First-principles data

PBE0-D3(BJ)/SMD//B3LYP-D4 predicts that the aqueous cleavage of the Si-O bond of Si(CH3)3-OSi(OH)3 (a cluster model of a silylated oxide or low-k film) by NH2OH (by its O) (direct mechanism with no adduct intermediate, 3 additional explicit waters, etchant concentration 1 mol/L) (remark: this method missed its lab check; the change with temperature is unreliable; a lower path may exist) has a log10 of the Eyring rate constant per bond (s⁻¹) at 80 °C and 1 M etchant of -6.5.
r2SCAN+rVV10 predicts that single Sb atom on freestanding 1H-WSe2 monolayer with two adjacent Se column vacancies (four Se atoms missing) (remark: not checked against measurements; leaving the opening costs more) has an out-of-plane migration barrier through the layer from the landing site of 1.61 eV.
DD-RSH-CAM predicts that the potassium interstitial (K(i)) in anatase TiO2 (No. 141) (remark: a lower state may be missing; this method missed its lab check on levels) has a 300 K emission peak width (FWHM) for capture of a VBM hole by the 0 charge state of 0.73 eV.
r2SCAN-D4//ωB97X-D3(BJ) gives gaseous Rh(acac)2⁺ (singlet, cation of: bis(acetylacetonato)rhodium) (remark: a ground state's spin is unsure) a ΔE(singlet → triplet) excluding zero-point energy of -0.16 eV.
HSE06 (partly with r2SCAN force constants) + T-matrix and Boltzmann transport predicts that the phosphorus interstitial (P(i)) in periclase (MgO) (q = +3, n_def = 1 × 10²⁰ cm⁻³, no scattering by free carriers) (remark: the same calculation in r2SCAN missed its lab check on dopants that give free carriers; the defect's scattering is probably a little low) has a ⟨τph-def⁻¹⟩ at 2 THz of 20 ns⁻¹, a ⟨τph-def⁻¹⟩ at 3 THz of 110 ns⁻¹, a ⟨τph-def⁻¹⟩ at 4 THz of 270 ns⁻¹, a ⟨τph-def⁻¹⟩ at 6 THz of 450 ns⁻¹, a ⟨τph-def⁻¹⟩ at 8 THz of 320 ns⁻¹ and a ⟨τph-def⁻¹⟩ at 12 THz of 340 ns⁻¹.
ωB97M-V/C-PCM//B3LYP-D4 gives the aqueous cleavage of the Si-O bond of Si(CH3)3-OH (a cluster model of a low-k organosilicate) by H3PO4 (3 further explicit waters, etchant at 1 mol/L, direct path with no adduct) (remark: this method missed its lab check; a structure keeps a stray imaginary mode) a Gibbs energy of the transition state relative to the separated reactants (Si-O forms and Si-O breaks, 25 °C) of 99.9 kJ/mol.
DFT-r2SCAN gives an O atom (neighbours Ga at 1.81 Å (which has 4 O), Zn at 1.94 Å (4 O), Zn at 2.01 Å (3 O), Zn at 2.46 Å (5 O); 2.49 Å from the defect) at interstitial H (charge -1; as H on metal; nearest metals Zn at 1.7 Å, Zn at 1.8 Å, Ga at 3.0 Å, Ga at 3.0 Å and Zn at 3.2 Å) in amorphous InGaZnO4 (remark: not checked against measurements; a learned potential made the glass; usually not the lowest form at this charge; without the cell's charged background, about 0.2 eV higher per unit of positive charge; with the core hole its sign may differ) an O 1s binding energy shift without final-state effects, relative to the O average in the defect-free film of -0.56 eV and an initial-state O 1s core-level binding energy shift relative to the same atom in the defect-free structure of -0.70 eV.
harmonic transition-state theory on optB88-vdW//rev-vdW-DF2 gives the reaction of adsorbed Mo(OH)Cl4 with adsorbed H to form adsorbed MoCl4 and adsorbed H2O on the Si-terminated (110) facet of Mo3Si (remark: the same calculation in rev-vdW-DF2 missed its lab check on barriers; only an estimate, as no saddle converged; further bonds break past the saddle) a common logarithm of the rate constant of the forward reaction in s⁻¹ per site, at 200 °C and unit coverages of 1.5, a common logarithm of the rate constant of the forward reaction in s⁻¹ per site, at 300 °C and unit coverages of 3.7, a common logarithm of the rate constant of the forward reaction in s⁻¹ per site, at 400 °C and unit coverages of 5.2 and a log10 of the backward rate constant in site⁻¹ s⁻¹ at 300 °C and unit coverages of 4.2.
LAK + Landauer transport gives the (11-22)[1-100] symmetric tilt grain boundary in hcp Re (remark: the same calculation in r2SCAN missed its lab check) a RA of 0.962 fΩ m², an average electron reflection coefficient of 52.4 % and a specific Landauer conductance (per unit area) of 0.5450 ×10¹⁵ S/m².
optB88-vdW//rev-vdW-DF2 predicts that the transfer of one hydrogen atom from adsorbed MoO(NH)(OH) to the Mo/N-terminated β-Mo2N(001) surface to leave adsorbed MoO2(NH) (remark: this method puts whole depositions too far uphill) has a reaction energy with each species adsorbed separately of -0.54 eV.
ωB97M-V//ωB97X-D3(BJ) predicts that the reaction C2F5CH=CH2(g) + e⁻ → CF3CF2CHCH(g) + H⁺(g) + 2e⁻ (parent molecule: 3,3,4,4,4-pentafluoro-1-butene) has an Eth (thermochemical, 0 K) of 18.26 eV.
transition-state theory on rev-vdW-DF2//r2SCAN+rVV10 gives tris(dimethylamino)silane adsorbed on a full inhibitor layer of aniline (bound by aniline → C6H6N* + ½ H2; 1.9 per nm²), less one molecule per cell, on bare Ru(0001) slab (1.57 nm² slab cell, gas phase at 10 Pa) (remark: not checked against measurements; with estimated vibrations) a base-10 logarithm of the equilibrium fractional coverage of the intact adsorbate at 250 °C, without reactions of -6.6.